Formula, Symmetry, System, Functional, Result
PbSnTe₂, No. 187, 2/2 superlattice, DFT (LDA), D(E) averaged from about 0.4 eV below to about 0.4 eV above EF 0.158 states/eV per atom
AlB2-type B₂V, No. 191, -, TASK, D(E) averaged from about 0.4 eV below to about 0.4 eV above EF 0.344 states/eV per atom
B₄CrMn, No. 191, 2/2 superlattice, BEEF-vdW, D(E) averaged from about 0.4 eV below to about 0.4 eV above EF 0.530 states/eV per atom; DOS spin polarization near EF 27.68 %; max. atomic spin moment ms 1.839 μ_B
Se₄SnTi, No. 12, -, DFT (LDA), D(E) averaged from about 0.4 eV below to about 0.4 eV above EF 0.396 states/eV per atom
Mg2Cd2CoCu3, P4/mmm, 2 + 2 superlattice, DFT (PBEsol), D(E) averaged from about 0.4 eV below to about 0.4 eV above EF 0.501 states/eV per atom; DOS spin polarization near EF -29.31 %; spin-orbit-induced magnetic anisotropy energy (positive for an easy axis) 0.010 meV atom⁻¹; magneto-crystalline anisotropy energy (MAE) per volume (positive values favour an easy axis) 0.105 MJ/m³; orbital magnetic moment of the most magnetic element 0.114 μ_B; GH 33.56 GPa
Ta2Si, I4/mcm, -, DFT (LDA), D(E) averaged from about 0.4 eV below to about 0.4 eV above EF 0.605 states/eV per atom
NbSeS, C2/m, -, r2SCAN+rVV10, D(E) averaged from about 0.4 eV below to about 0.4 eV above EF 0.519 states/eV per atom
Mg₅Y, No. 65, -, DFT (r2SCAN), D(E) averaged from about 0.4 eV below to about 0.4 eV above EF 0.560 states/eV per atom